Computed values

1. MgGeO3 (P1, No. 1), neutral O vacancy (site 3 of 6), supercell size: 30 atoms, reference: pure elements: revPBE+D3(BJ) (remark: doubtful: it includes the strain energy of another functional's geometry) ΔE_f 3.40 eV
2. hcp Cu (P63/mmc), neutral N interstitial, 36-atom cell, from the pure elements: PET-OMat-S (machine-learned potential) ΔE_f 1.62 eV
3. rhombohedral perovskite LaAlO3, neutral La antisite on the Al site, supercell size: 40 atoms, reference: pure elements: SevenNet-0 (machine-learned potential) ΔE_f 4.43 eV
4. W2MoSi6 (C222, No. 21), neutral W vacancy, supercell size: 36 atoms, reference: pure elements: MS2 (remark: doubtful: it includes the strain energy of another functional's geometry) ΔE_f 2.44 eV
5. Sr2HfTiO6 (I4/m, No. 87), neutral Ti vacancy, supercell size: 40 atoms, reference: pure elements: MACE-MPA-0 (machine-learned potential) ΔE_f 15.35 eV
6. rutile IrO2, neutral O vacancy, 24-atom host supercell, Ir-rich regime: SevenNet-l3i5 (machine-learned potential) ΔE_f 2.44 eV
7. Ga4Al3Sb7 (Cm, No. 8), neutral Sb antisite on the Ga site (site 4 of 4), supercell size: 42 atoms, reference: pure elements: PET-MAD-S 1.6 (machine-learned potential) ΔE_f 1.61 eV
8. In3GaSe4 (P3m1, No. 156), neutral In antisite on the Ga site (site 2 of 2), supercell size: 48 atoms, reference: pure elements: PBE+D3(BJ) ΔE_f 0.01 eV
9. SrSc2ZrO6 (Pmc21, No. 26), neutral O vacancy (site 4 of 4), supercell size: 40 atoms, reference: pure elements: MACE-MPA-0 (machine-learned potential) ΔE_f 5.51 eV
10. ZrTi2Ga4 (I4/mmm), neutral Ga vacancy, 28-atom cell, from the pure elements: r2SCAN meta-GGA ΔE_f 2.57 eV
11. Si3Ge2Sn (P3m1, No. 156), neutral Ge antisite on the Si site (next to 1 Ge and 3 Sn), supercell size: 24 atoms, reference: pure elements: r2SCAN meta-GGA (remark: doubtful: it includes the strain energy of another functional's geometry) ΔE_f -0.09 eV
12. Hf2ZrNb2S10 (P1, No. 1), neutral Hf antisite on the Nb site (site 1 of 2), supercell size: 30 atoms, reference: pure elements: DFT (PBEsol) (remark: doubtful: it includes the strain energy of another functional's geometry) ΔE_f -1.68 eV